When the asymmetric 44.4° grain boundary (1 -11 5)/(-1 -1 1) (Σ21) in fcc Ir is calculated with PBEsol + spin-orbit coupling + Landauer transport (remark: the same calculation in r2SCAN missed its lab check), the area-normalized resistance is 0.646 fΩ m², the mean electron reflectivity seen from the (1 -11 5) grain is 56.6 %, the mean electron reflectivity seen from the (-1 -1 1) grain is 53.2 % and the Landauer–Büttiker conductance per unit area is 0.8499 ×10¹⁵ S/m².
We ran rev-vdW-DF2 on CH3C(CH)N(ads) → CH3CN(ads) + CH(ads) on W(110) (remark: this method missed its lab check) and found that its forward activation barrier from the adsorbed reactant is 0.64 eV.
When an O atom (bonded to 2 In and 1 Zn; to 3 In without the defect; 2.59 Å from the defect) at an O vacancy holding one H (charge +1; as H on metal; the missing O was bonded to 1 In and 2 Zn; nearest metals In at 1.9 Å, Zn at 2.2 Å, Zn at 2.3 Å, Zn at 3.3 Å and In at 4.1 Å) in reduced-density amorphous InGaZnO4 (ρ = 5.24 g cm⁻³) is calculated with DFT-r2SCAN (remark: such values missed their lab check; a learned potential made the glass; includes a lasting rearrangement of the glass), the ¹⁷O C_Q is 6.14 MHz and the asymmetry η_Q of the quadrupole coupling tensor is 0.53.
When B1-phase Al0.67Sc0.33N with Ge occupying 12.5% of the cation sites and 4.17% of the cation sites vacant for charge compensation (relaxed lattice parameters and positions (zero stress), one Al24Sc16Ge6N48 SQS, no configurational averaging) is calculated with r²SCAN+rVV10, the mean Bader charge on Al atoms is 2.52 e, the mean Bader charge on Sc atoms is 1.90 e, the mean Bader charge on Ge atoms is 2.06 e and the mean Bader charge on N atoms is -2.15 e.
We ran rev-vdW-DF2 on an adlayer of atomic N on Al-terminated D023-ZrAl3(110) (A = 1.47 nm²) (remark: the surface itself rearranges; lies above a mixture of thinner and denser layers in rev-vdW-DF2) and found that its electron work function at a surface coverage of 4.1 nm⁻² is 4.07 eV and its electron work function at a surface coverage of 6.1 nm⁻² is 4.07 eV.
We ran DD-r²SCAN + one-dimensional multiphonon theory with HSE06 coupling on a complex of a Be-on-Si substitution and a H interstitial defect (Be_Si–H_i) in 4H-carborundum (Si site with quasi-cubic stacking, spin magnetic moments of 1 μB in the 0 charge state and 0 μB in the -1 charge state, with the -1 state in a metastable atomic configuration) (remark: from an extrapolated curve; near or past the s-wave limit, so it only shows fast capture; such values missed their lab check badly, and real capture can be far faster) and found that its direct MPE hole capture cross section at room temperature (initial charge -1) is 1.6e-12 cm².
When the gas-phase reaction Al(CH3CH(CH2)CH3)2I → AlH(CH3CH(CH2)CH3)I + CH3C(CH2)CH3 is calculated with PBE0-D3(BJ) (remark: the same calculation in ωB97M-V missed its lab check on main-group barriers; the saddle lies below the separated products), the activation enthalpy at 298 K (one step) is 100.8 kJ/mol and the one-step entropy of activation (298 K, 1 bar) is -12 J/(mol K).
When Rh(CH2CHCH2)3 + SiH4 → Rh(CH2CHCH2)2(SiH3) + CH3CHCH2 (silylation, gas phase) is calculated with transition-state theory with Eckart tunneling on r²SCAN-D4//ωB97X-D3(BJ) (remark: not checked against measurements; part of the path wasn't followed, so the barrier may be higher), the log₁₀[k_∞(100 °C)/(cm³ molec⁻¹ s⁻¹)] is -21.1, the log₁₀[k_∞(200 °C)/(cm³ molec⁻¹ s⁻¹)] is -19.5, the log₁₀[k_∞(300 °C)/(cm³ molec⁻¹ s⁻¹)] is -18.4 and the log₁₀[k_∞(400 °C)/(cm³ molec⁻¹ s⁻¹)] is -17.6.
When monoclinic (P21/c) HfO2 where Al and Ce occupy 12.5% and 6.25% of the cation sites and compensating vacancies occupy 3.12% of the O sites (relaxed lattice parameters and positions (zero stress), one Hf26Al4Ce2O62 SQS, no configurational averaging) is calculated with r²SCAN+rVV10, the angle between the a and c axes of the monoclinic cell (β) is 99.0 deg and the volume per cation site is 33.96 Å³.
We ran rev-vdW-DF2 on an adlayer of CoCp on Co/Si-terminated CoSi2(110) (1.21 nm² cell) and found that its electron work function at a surface coverage of 3.3 nm⁻² is 3.69 eV and its adsorbate Bader charge, averaged over the adlayer, at 3.3 adsorbates/nm² is -0.92 e.
When a water molecule taken up intact or as two OH groups by an amorphous oxide of indium, gallium and zinc in the atomic ratio 1:4:1 (at a site beside a void where it rests at charge 0 as a whole molecule, with O bonded to In at 2.31 Å, Fermi level at the conduction band minimum, against water vapour) is calculated with DD-PBE0 (remark: a learned potential made the glass; not checked against measurements, and a related check on crystals missed; without dispersion; one site in one model), the energy required to form the defect in charge state 0 is -0.04 eV.
When a complex of a Ge-on-Zr substitution and an O interstitial (Ge_Zr–O_i) in monoclinic zirconium(IV) oxide (P21/c, #14) (charge 0, on the O site with 4 Zr at 2.15 to 2.27 Å, atom: O with 1 O at 1.44 Å, 1 Ge at 1.91 Å and 2 Zr at 2.26 to 2.66 Å, part of the defect) is calculated with PBEsol ΔSCF on r²SCAN geometries (remark: such values missed their lab check), the ΔE_B(O 1s) relative to the perfect-crystal O site average is 2.72 eV.
We ran PBE0-D3(BJ)//ωB97X-D3(BJ) on gas-phase negative ion formation via e⁻ + GeClBr → GeCl⁻ + Br (remark: not checked against measurements) and found that its 0 K thermochemical threshold energy is 2.18 eV.
When an In atom (with a share of the trapped electrons; neighbours O at 2.12, 2.16, 2.23, 2.29 and 2.41 Å; nearest metal In at 2.87 Å; 3.69 Å from the defect) at interstitial H (charge -1; as a hydroxyl; nearest metals Ga at 2.6 Å, In at 2.6 Å, Ga at 2.6 Å, In at 2.7 Å and Ga at 3.1 Å) in amorphous phase of In-Ga-Zn-O with 2:2:1 cation stoichiometry is calculated with DFT-r2SCAN (remark: such values missed their lab check, which had only other elements; a learned potential made the glass; it may ionize in a larger cell; metals trap two of the electrons, and in HSE06 such forms are almost never as stable as charge +1; the sign means little, as η is near 1), the nuclear quadrupole interaction constant C_Q(¹¹⁵In) is 199 MHz and the asymmetry η_Q of the quadrupole coupling tensor is 1.
When Cu6/(OH + H)/Si(100)-(2×1) (one pair on each dimer, all OH on the same side of the row) (lowest-energy isomer identified, without surface reaction) is calculated with r²SCAN+rVV10 (remark: this method missed its lab check; an atom lies within the surface; includes the cost of raising sunken adatoms to the surface; rests on an intact structure that is metastable against reacting with the surface), the average adatom–adatom binding energy per atom of the cluster, isolated-adatom reference (positive = attractive) is 0.60 eV and the ΔE for detaching one adatom to infinite separation on the surface is 0.82 eV.
When the first transition state in the aqueous cleavage of the Si-N bond of Si(OH)3-N(SiH3)2 (a cluster model of silicon nitride) by HF with H3O⁺ (3 further explicit waters, etchant at 1 mol/L, its parts already together, associative path; at this point: Si-F forms and 2 H transfers) is calculated with B3LYP-D4/C-PCM, the Si–N distance to the leaving group is 1.863 Å, the unsigned wavenumber of the imaginary mode is 194 cm^-1, the r(Si–F, forming) is 2.333 Å and the ∠(incoming group···central atom–leaving group) is 173 deg.
When the aqueous conversion of [Ti(C2H7O7P2)(OH)(H2O)3]²⁺ (octahedral, singlet, ligand bound by 2 phosphoryl O, protonated at alcohol O and phosphoryl O ×3) to [Ti(C2H8O7P2)(OH)2(H2O)2]²⁺ (octahedral, singlet, ligand bound by 2 phosphoryl O, protonated at alcohol O and phosphoryl O ×4) (balanced by liquid water; ligand, in any protonation state: 1-hydroxyethane-1,1-diphosphonate) is calculated with LC-ωPBE-D3(BJ)/SMD//B3LYP-D4 with no outer waters (remark: not checked against measurements), the standard ΔG at 25 °C is 10.2 kJ/mol.
We ran harmonic transition-state theory on RPBE//rev-vdW-DF2 on CH2CH(ads) → C2H2(ads) + H(ads) on NiAl(110) with mixed Al/Ni termination and found that its decadic logarithm of the forward rate coefficient in s⁻¹ at 200 °C is 7.1, its decadic logarithm of the forward rate coefficient in s⁻¹ at 300 °C is 8.1, its decadic logarithm of the forward rate coefficient in s⁻¹ at 400 °C is 8.8 and its log10 of the reverse reaction rate per site in s⁻¹ at unit coverages and 300 °C is 4.9.
When the gas-phase reaction ZrCl3(NCO) → ZrCl3 + NCO is calculated with ωB97M(2)//PBE0-D3(BJ) (remark: not checked against measurements), the DH_298 (bond dissociation enthalpy) is 488.6 kJ/mol.
We ran r²SCAN + Landauer transport on the fcc Al(111) / ~10 Å melt-quenched TaN / fcc Al(111) junction (lowest-energy structure out of 3 small models, stacking bottom to top, close-packed rows parallel, leads twin-related to each other) (remark: this method missed its lab check on sharp joins of pure metals; a learned potential made the glass; the film is partly ordered) and found that its area-normalized resistance is 3.97 fΩ m², its mean probability of electron backscattering at the interface is 84.8 % and its Landauer–Büttiker conductance per unit area is 0.2133 ×10¹⁵ S/m².
We ran HSE06-D3(BJ)//r²SCAN+rVV10 on the etch step Br2(g) → Br (on 1 O) + Br (on 1 Ti) (Br2 breaking its Br-Br bond) on uncovered (110) surface of TiO2 in the rutile structure (cell area 1.15 nm²) (remark: not checked against measurements; sensitive to the slab's thickness) and found that its reactant adsorption energy before reaction (negative means binding) is -0.80 eV and its ΔE_rxn (separated reactants → product) is -0.51 eV.
When SiH3N(CH3)2 adsorption on Ru/Si-terminated CsCl-type RuSi(110) is calculated with RPBE//rev-vdW-DF2 (remark: the same calculation in rev-vdW-DF2 missed its lab check on binding energies), the harmonic free energy of adsorption at 10 Pa and 200 °C is 0.56 eV, the harmonic free energy of adsorption at 10 Pa and 300 °C is 0.86 eV and the harmonic free energy of adsorption at 10 Pa and 400 °C is 1.15 eV.
When the gas-phase dissociative electron attachment e⁻ + NHSiMe3 → (CH3)2SiNH⁻ + CH3 (parent molecule: trimethylsilylaminyl radical) is calculated with r²SCAN-D4//ωB97X-D3(BJ) (remark: not checked against measurements), the 0 K thermochemical threshold energy is 1.55 eV.
When perovskite-phase NdLuO3 (Pnma phase, no external stress, a ≤ b ≤ c in pseudocubic notation) is calculated with DFT (LDA) (remark: this method missed its lab check), the lattice parameter a is 4.069 Å, the unit cell parameter b is 4.069 Å, the lattice constant c is 4.073 Å and the formula unit volume V_fu is 67.39 Å³.